DFT results

r2SCAN gives Hf6PdGa2 in P-62m a crystallographic density D_x of 12.35 g/cm³, a nearest-neighbor distance averaged over all atoms of 2.804 Å, an a of 7.811 Å, a unit-cell edge length c of 3.352 Å and a Pd-site bond length averaged over the 6 nearest neighbours of 2.677 Å.

rVV10 predicts that CdBiI in P21/m has a crystallographic density D_x of 6.755 g/cm³, a nearest-neighbor distance averaged over all atoms of 2.917 Å, an a of 5.138 Å, a unit-cell parameter b of 4.534 Å, a unit-cell edge length c of 9.686 Å and an angle β between the conventional lattice vectors a and c of 102.4 deg.

PBEsol predicts that PuCo3 in R-3m (remark: doubtful) has a crystallographic density D_x of 13.11 g/cm³, a nearest-neighbor distance averaged over all atoms of 2.499 Å, an a of 4.809 Å, a unit-cell edge length c of 23.96 Å and an average first-shell bond length around the Co site of 2.416 Å. Experimentally, PuCo3 (R-3m) has a = 5.003, c = 24.42 Å (PuNi3 type).

r2SCAN predicts that In6CN2 in C2/m has a crystallographic density D_x of 7.769 g/cm³, a nearest-neighbor distance averaged over all atoms of 2.354 Å, an a of 11.64 Å, a unit-cell parameter b of 3.462 Å, a unit-cell edge length c of 7.839 Å and an angle β between the conventional lattice vectors a and c of 99.56 deg.

r2SCAN gives Pt3Ir2CuAl6 in Cmmm a crystallographic density D_x of 11.95 g/cm³, a nearest-neighbor distance averaged over all atoms of 2.627 Å, an a of 5.721 Å, a unit-cell parameter b of 17.41 Å, a unit-cell edge length c of 3.336 Å and an Ir-site bond length averaged over the 14 nearest neighbours of 2.806 Å.

PBEsol gives Cd2Ru3O8 in C2/m a crystallographic density D_x of 7.009 g/cm³, a nearest-neighbor distance averaged over all atoms of 2.010 Å, an a of 11.26 Å, a unit-cell parameter b of 5.651 Å, a unit-cell edge length c of 5.243 Å and an angle β between the conventional lattice vectors a and c of 111.3 deg.

r2SCAN+rVV10 predicts that Sn2GeZnSe4 in Pm has a crystallographic density D_x of 5.461 g/cm³, a nearest-neighbor distance averaged over all atoms of 2.553 Å, an a of 4.798 Å, a unit-cell parameter b of 3.967 Å, a unit-cell edge length c of 11.06 Å and an angle β between the conventional lattice vectors a and c of 93.38 deg.

r2SCAN predicts that Sr4Ir4Ga2SnGe in I4mm has a crystallographic density D_x of 8.321 g/cm³, a nearest-neighbor distance averaged over all atoms of 2.759 Å, an a of 6.195 Å, a unit-cell edge length c of 15.08 Å and a Sn-site bond length averaged over the 4 nearest neighbours of 2.664 Å.

r2SCAN predicts that Li4Zn3 in R-3m (starting from the R-3m structure) has a crystallographic density D_x of 3.581 g/cm³, a nearest-neighbor distance averaged over all atoms of 2.620 Å, an a of 4.302 Å, a unit-cell edge length c of 19.44 Å and a shortest Zn nearest-neighbor distance of 2.574 Å.

PBEsol predicts that La3Si2C2 in I4/mmm has a crystallographic density D_x of 5.695 g/cm³, a nearest-neighbor distance averaged over all atoms of 2.245 Å, an a of 3.820 Å, a unit-cell edge length c of 19.86 Å and an average first-shell bond length around the La site of 3.237 Å.

rVV10 predicts that SiSe2 in P-3m1 has a crystallographic density D_x of 4.616 g/cm³, a nearest-neighbor distance averaged over all atoms of 2.511 Å, an a of 3.549 Å, a unit-cell edge length c of 6.135 Å and a shortest Si nearest-neighbor distance of 2.511 Å. Experiment gives SiSe2 (Ibam) a density of 3.65 g/cm³.

r2SCAN gives MnGeO3 in R32 (remark: not the ground state) a crystallographic density D_x of 5.646 g/cm³, a nearest-neighbor distance averaged over all atoms of 1.946 Å, an a of 5.166 Å, a unit-cell edge length c of 13.40 Å and a Mn-site bond length averaged over the 6 nearest neighbours of 2.185 Å. When MnGeO3 (orthopyroxene, Pbca) is measured, the density is 4.777 g/cm³ (calculated from lattice constants, X-ray diffraction).